{"formula": "ordered CsCl0.8I0.2", "sg": "#123", "xc": "GGA-PBE", "theoretical smallest direct gap [eV]": 4.052}
{"formula": "hafnium zirconium sulfide (Hf2ZrS6)", "sg": "#164", "case": "[11-20]–[1-100] shear strain: +4.5%", "xc": "PBE+D3(BJ)", "theoretical smallest direct gap [eV]": 1.245}
{"formula": "willemite-II silicon nitride", "sg": "#220", "case": "at p = 6 GPa", "xc": "PBE0@PBE", "theoretical smallest direct gap [eV]": 6.512, "observed": "Si3N4 (c (cubic), Fd-3m) at ambient pressure: band gap 4.8 eV"}
{"formula": "NaYAsBr", "sg": "#160", "xc": "PBEsol0", "theoretical smallest direct gap [eV]": 3.507}
{"formula": "calcium lead telluride (CaPbTe2)", "sg": "#123", "case": "biaxially strained by +0.8% in the (001) plane", "xc": "LDA", "theoretical smallest direct gap [eV]": 0.858}
{"formula": "Si3CO8", "sg": "#5", "case": "biaxially strained by +0.75% in the (001) plane", "xc": "GLLB-SC", "theoretical smallest direct gap [eV]": 9.843}
{"formula": "WMoSe2Te2", "sg": "P-6m2", "case": "-1.5% biaxial strain in the (0001) plane", "xc": "HSE", "theoretical smallest direct gap [eV]": 1.099}
{"formula": "Ag4SrSe2I2", "sg": "P4/mmm", "xc": "HSE06@PBE", "theoretical smallest direct gap [eV]": 1.944}